Calculated properties

r²SCAN+D4 predicts that HfI (P4/nmm) has a max. eigenvalue of the ω_p tensor of 1.78 eV, a ρλ of 51.8 10⁻¹⁶ Ω m², a best-axis resistivity scaling figure of merit ρ_0 × λ of 47.1 10⁻¹⁶ Ω m² and a resistivity times electron mean free path along the axis where the product is largest of 64.4 10⁻¹⁶ Ω m².
r²SCAN+rVV10 predicts that tetragonal Au8 Ga14 K1 (I4mm, tetragonal) has a max. eigenvalue of the ω_p tensor of 6.04 eV and a range of the plasma energy ħω_p over all directions (highest minus lowest) of 3.63 eV.